First-principles data

Compound & Space group & Case & Theory & Remark & Surface formation energy [J/m^2] \\
\hline
LaMnFeSi$_{2}$ (lanthanum manganese iron silicide) & I$\bar{4}$m2, tetragonal & (100)-oriented surface, thickness t = 5.9 Å & r2SCAN & - & 1.55 \\
Pt$_{6}$Ge$_{3}$Si & Amm2, orthorhombic & (010)-oriented surface, thickness t = 3.5 Å & r2SCAN & - & 0.85 \\
MoNi$_{5}$ intermetallic & P$\bar{6}$2m, hexagonal & (10$\bar{1}$0)-oriented surface, thickness t = 7.5 Å & PBEsol & - & 2.77 \\
CdHgSSe & Pmn2$_{1}$, orthorhombic & (100)-oriented surface, thickness t = 6.3 Å & PET-OMAD-S (machine-learned potential) & - & 0.27 \\
MgAl$_{2}$B$_{6}$ (magnesium aluminum boride) & P6/mmm, hexagonal & (10$\bar{1}$0)-oriented surface, thickness t = 18.2 Å & WC & doubtful: it includes the strain energy of another functional's geometry & 2.85 \\
Fe$_{3}$Ni$_{2}$ intermetallic & Pmna, orthorhombic & (100)-oriented surface, thickness t = 6.0 Å & MEAM (force field) & - & 2.07 \\
Sb$_{3}$Te$_{2}$Se$_{2}$ & C2/m, monoclinic & (110)-oriented surface, thickness t = 12.2 Å & HISS & doubtful: it includes the strain energy of another functional's geometry & 0.10 \\
CsAcSSe & R3m, rhombohedral & (11$\bar{2}$0)-oriented surface, thickness t = 8.9 Å & MACE-MPA-0 (machine-learned potential) & - & 0.50 \\
RuRh2 & P-3m1 & (11-20) surface, 5.3 Å film & PET-MAD-S 1.6 (machine-learned potential) & - & 2.88 \\
Y$_{2}$IrGa$_{3}$ intermetallic & P6$_{3}$/mmc, hexagonal & (10$\bar{1}$0)-oriented surface, thickness t = 14.1 Å & r2SCAN & - & 1.18 \\
Mg2Pb3S3Se2 & R3m & (11-20) surface, 4.0 Å film & PBEsol & - & 0.28 \\
CaYAgS3 & P21/m & (100) surface, 21.9 Å film & MACE-MPA-0 (machine-learned potential) & - & 0.78 \\
Pt$_{4}$CuGa intermetallic & C2/m, monoclinic & (110)-oriented surface, thickness t = 10.8 Å & PBEsol & - & 1.96 \\
LaIr$_{4}$Ge$_{6}$ (lanthanum iridium germanide) & I$\bar{4}$2m, tetragonal & (001)-oriented surface, thickness t = 8.9 Å & PET-OMat-S (machine-learned potential) & - & 1.04 \\
Sr$_{2}$ZnGeN & P2$_{1}$/m, monoclinic & (010)-oriented surface, thickness t = 7.5 Å & PET-OMat-S (machine-learned potential) & - & 0.82 \\
NiPS & P2$_{1}$/c, monoclinic & (010)-oriented surface, thickness t = 10.9 Å & PBEsol & - & 0.61 \\
Pt4Pd4Zn & I4/mmm & (110) surface, 11.6 Å film & PET-OMAD-S (machine-learned potential) & - & 1.82 \\
In$_{3}$Al$_{2}$P$_{4}$As & C2, monoclinic & (100)-oriented surface, thickness t = 18.2 Å & PET-OMAD-S (machine-learned potential) & - & 1.36 \\
PtNi$_{2}$ intermetallic & C2/m, monoclinic & (100)-oriented surface, thickness t = 15.4 Å & r2SCAN & - & 2.16 \\
Li2TlCl3 & Immm & (010) surface, 10.2 Å film & r²SCAN+SOC & - & 0.15 \\
RbNaTeBr$_{6}$ & P312, trigonal & (11$\bar{2}$0)-oriented surface, thickness t = 3.7 Å & PBEsol & - & 0.24 \\
YScAs (yttrium scandium arsenide) & P4/nmm, tetragonal & (100)-oriented surface, thickness t = 4.1 Å & HSE06 & doubtful: it includes the strain energy of another functional's geometry & 1.18 \\
MoAs (molybdenum arsenide) & P$\bar{6}$m2, hexagonal & (11$\bar{2}$0)-oriented surface, thickness t = 8.3 Å & LDA & doubtful: it includes the strain energy of another functional's geometry & 2.24 \\
DyHg intermetallic & Pm$\bar{3}$m, cubic & (110)-oriented surface, thickness t = 5.2 Å & MS0 & doubtful: it includes the strain energy of another functional's geometry & 0.33 \\